crystal & symmetry & case & method & remark & bulk modulus K [GPa] & experiment \\
\hline
RbNaCu2H4 & F-43m & - & PET-OMat-S (machine-learned potential) & - & 37 & - \\
Sr₃CaO & Pm3̄m & - & vdW-DF2 & - & 28 & - \\
CoPt & P-3m1 & - & PET-OMat-S (machine-learned potential) & - & 212 & - \\
BeCd₅S₄Te₂ & P3m1 & - & MACE-MPA-0 (machine-learned potential) & - & 46 & - \\
CaAgBi & P4/nmm & - & PBEsol & - & 48 & - \\
Rb₅AgO₂Te & P4/mmm & on the lattice of Cs5AgO2Te & MACE-MPA-0 (machine-learned potential) & - & 9 & - \\
Ba₂PtNi₃ & R3̄m & - & MACE-MPA-0 (machine-learned potential) & - & 70 & - \\
CdSr₂O₃ & C2/m & - & MACE-MPA-0 (machine-learned potential) & - & 93 & - \\
CdTe & R3m & - & PBE0-1/3 & - & 42 & CdTe (phase not stated): bulk modulus = 42.4 GPa (298 K, adiabatic, from measured elastic constants) \\
TiCoIrAl & P4₂22 & on the lattice of TiCoNiAl & PBEsol & - & 287 & - \\
Ga₂Al₄P₃Sb₃ & Pmm2 & - & PET-MAD-S 1.6 (machine-learned potential) & - & 63 & - \\
Ba₂GeTe₃ & P3̄m1 & on the lattice of Ba2SnTe3 & PBEsol & - & 29 & - \\
Ca₂TaCo₄Si₃ & P4̄m2 & on the lattice of Ca2TaIr4Si3 & SevenNet-0 (machine-learned potential) & - & 58 & - \\
SnZnSe₂ & P3m1 & - & PET-OMAD-S+D3(BJ) (machine-learned potential) & - & 34 & - \\
Hf₂TiV₂Se₁₀ & P3̄m1 & - & rVV10 & - & 39 & - \\
InRhF₆ & R3̄ & - & LDA & - & 70 & - \\
CaCN₂ & P6₃/mmc & - & PET-MAD-S 1.6 (machine-learned potential) & - & 67 & - \\
VW & Cmmm & - & MACE-MPA-0 (machine-learned potential) & - & 283 & - \\
In₂Al₅P₇ & R3m & - & PET-OMAD-S (machine-learned potential) & - & 77 & - \\
Pb₂Sn₂CdS₅ & R3m & - & MACE-MPA-0 (machine-learned potential) & - & 51 & - \\
ZrNBr & R-3m & - & LDA & - & 59 & - \\
Cs₃Cu₂I & P4/mmm & on the lattice of Cs3Au2I & LDA & doubtful: this method may have relaxed the cell to another structure than the given one & 17 & - \\
ordered Ti₀.₅Zr₀.₅SSe & P3̄m1 & - & rVV10 & - & 38 & - \\
Sr₂TiNbO₆ & Fm3̄m & - & PBEsol & - & 185 & - \\
ScAgTiSe₄ & Imma & - & PET-OMat-S (machine-learned potential) & - & 59 & - \\
Ru₂NiPdSi₂ & P4/mmm & - & PBEsol & - & 226 & - \\
Sr3Mg2Ag2Bi4 & P-3m1 & - & PBEsol & - & 40 & - \\
CrHf₂Pd & Fm3̄m & - & PBEsol & - & 170 & - \\
Pt₅Au & P4/mmm & - & PET-OMat-S (machine-learned potential) & - & 217 & - \\
ScBi₂O₄Cl & P4/mmm & - & SevenNet-l3i5 (machine-learned potential) & - & 75 & - \\
Cd3MgS2Te2 & Pmm2 & - & PET-MAD-S 1.6 (machine-learned potential) & - & 47 & - \\
ordered NaCdGe₀.₅Sn₀.₅ & P6̄m2 & - & SevenNet-l3i5 (machine-learned potential) & - & 33 & - \\